DFT results

Within PBEsol, K2AgMnBr6 (space group C2/m) ((001)-layered antiferromagnetic order) is found to have a V/N of 28.6 A^3/atom.